First-principles data

Q: What does DFT-PBEsol give for the band of the Al-O stretch of OH bonded to two Al (2 modes per cell) at the reacting site after the step O-SiMe3* + ZnEt2 → O-ZnEt* + SiMe3Et (earlier: SiMe3(NMe2) binds at O-H and loses NMe2 as HNMe2) on hydroxylated α-Al2O3(0001), with 15.3 bridging OH per nm² (1.4 nm² cell) (remark: another conformer than in r2SCAN+rVV10; the product may have lower forms)?
A: The average length of the stretching bonds is 1.830 Å.

Q: What does rev-vdW-DF2 give for the band of the Si-O stretch of OH bonded to Si (mixed with the bend of OH bonded to Si; the 3rd highest in wavenumber of 3 such; one mode per cell) at the reacting site after the step O-H* + O-Ru(C5H5)* → (O)2Ru* + CpH (earlier: RuCp2 binds at O-H and loses Cp as CpH) on a-SiO₂ terminated by OH at an areal density of 4.1 nm⁻² (1.5 nm² per periodic cell) (remark: one small patch, and a learned potential made the glass; the product may have lower forms)?
A: The average length of the stretching bonds is 1.629 Å.

Q: What does DFT-PBEsol give for the band of the Ru-F stretch of F bonded to Ru and W (mixed with the skeletal bend at W bonded to five F and O; 2 modes per cell) at the reacting site after the step WF6 → WF5* + F* on Ru(0001), with a quarter layer of O in hcp hollows (2×2) (1.0 nm² cell) (remark: the product may have lower forms)?
A: The average length of the stretching bonds is 2.205 Å.

Task: estimate the DFT-PBEsol result for the band of the Ga-O stretch of O bonded to two Ga and In (mixed with the In-O stretch of O bonded to two Ga and In; one mode per cell) at the reacting site after the step O-GaMe2* + H2O → O-GaMe(OH)* + CH4 (earlier: GaMe3 binds at O-H and loses Me as CH4) on amorphous InGaZnO4 with 6.9 OH per nm² (1.2 nm² cell) (remark: one small patch, and a learned potential made the glass; the product may have lower forms).
Answer: average length of the stretching bonds 1.885 Å

Q: What does rev-vdW-DF2 give for the band of the Al-Cl stretch of Cl bonded to Al and Mo (the higher in wavenumber of 2 such; 2 modes per cell) at the reacting site after the step MoCl4* → MoCl3* + Cl* (earlier: MoCl5 dissociates at its bond to Cl) on bare Al(111) (1.1 nm² cell) (remark: the product may have lower forms)?
A: The average length of the stretching bonds is 2.216 Å.

Task: estimate the DFT-PBEsol result for the band of the Si-N stretch of NH bonded to Mo and Si (mixed with the Si-N stretch of NH2 bonded to Si; Mo-N stretch of NH bonded to Mo and Si; one mode per cell) at the reacting site after the step N-H* + Mo(NtBu)2(NMe2)2 → N-Mo(NtBu)2(NMe2)* + HNMe2 on β-Si3N4(0001) with 6.0 NH2 and 6.0 NH per nm² (1.5 nm² cell) (remark: the product may have lower forms).
Answer: average length of the stretching bonds 1.738 Å

Q: What does rev-vdW-DF2 give for the band of the symmetric Mo-C stretch of CH bonded to two C and three Mo (mixed with the Mo-C stretch of C bonded to three C and Mo; one mode per cell) at the reacting site after the step Pt(MeCp)Me3 → Pt(MeCp)Me2* + Me* on clean Mo(110) surface (1.1 nm² per periodic cell) (remark: other bonds also changed, which the equation doesn't show; the product may have lower forms)?
A: The average length of the stretching bonds is 2.403 Å.

Q: What does rev-vdW-DF2 give for the band of the antisymmetric Hf-O stretch of O bonded to two Hf and Mo (one mode per cell) at the reacting site before the step O-MoF5* + H2O → O-MoF4(OH)* + HF (earlier: MoF6 binds at O-H and loses F as HF) on OH-covered monoclinic HfO₂(-111) (2.3 terminal OH nm⁻², 2.3 bridging OH nm⁻²) (1.3 nm² per periodic cell) (remark: other bonds also changed, which the equation doesn't show)?
A: The average length of the stretching bonds is 2.168 Å.

Q: What does DFT-PBEsol give for the band of the antisymmetric Ru-C stretch of CH bonded to two C and Ru (4 modes per cell) at the reacting site after the step RuCp2 → C10H9Ru* + H* (RuCp2 dissociates at a C-H bond of a ring) on Ir(111)-(2×2)-O (fcc hollow, 1/4 ML) (1.0 nm² per periodic cell) (remark: the product may have lower forms)?
A: The average length of the stretching bonds is 2.178 Å.

Q: What does DFT-PBEsol give for the band of the antisymmetric N-H stretch of hydrogen-bonded NH2 bonded to Al (2 modes per cell) at the reacting site after the step N-H* + N-Hf(NH2)3* → (N)2Hf(NH2)2* + NH3 (earlier: HfCl4 binds at N-H and loses Cl as HCl, then NH3 replaces the grafted group's Cl with NH2, releasing HCl (three times)) on NH₂/H-terminated AlN(10-10) (one NH₂ on each surface Al, one H on each surface N) (0.9 nm² per periodic cell) (remark: the product may have lower forms)?
A: The average length of the stretching bonds is 1.022 Å.

Task: estimate the r2SCAN+rVV10 result for the band of the Si-H stretch of SiH bonded to Ge and two Si (one mode per cell) at the reacting site after the step GeH4(g) → GeH3* + H* (at two bonded surface atoms (bare Ge and bare Ge)) on otherwise H-covered Si(110) (1.3 nm² cell) (remark: the product may have lower forms).
Answer: average length of the stretching bonds 1.494 Å and longitudinal interatomic force constant (Cartesian IFC) of the bond 15.9 eV/Å²

Q: What does r2SCAN+rVV10 give for the band of the free S-H stretch of hydrogen-bonded SH2 bonded to Zn (one mode per cell) at the reacting site before the step S-H* + HfCl4 → S-HfCl3* + HCl on zinc-blende ZnS(110), with one H2S for each top Zn, a third of them split into SH and H (1.2 nm² cell)?
A: The average length of the stretching bonds is 1.346 Å and the longitudinal interatomic force constant (Cartesian IFC) of the bond is 24.6 eV/Å².

Task: estimate the rev-vdW-DF2 result for the band of the Si-O stretch of OH bonded to Si (the higher in wavenumber of 2 such; one mode per cell) at the reacting site before the step O-H* + Hf(NMe2)4 → O-Hf(NMe2)3* + HNMe2 on 4H-SiC(0001) with one Si–OH bond at every outermost Si atom (1.0 nm² per periodic cell) (remark: an idealized termination).
Answer: average length of the stretching bonds 1.670 Å

Task: estimate the DFT-PBEsol result for the band of the antisymmetric C-H stretch of CH3 bonded to Si (6 modes per cell) at the reacting site after the step Ge-H* + SiMe3(NMe2) → Ge-SiMe3* + HNMe2 on hydrogen-terminated germanium (111) with one hydrogen atom on every surface atom (1.2 nm² per periodic cell) (remark: the product may have lower forms).
Answer: average length of the stretching bonds 1.104 Å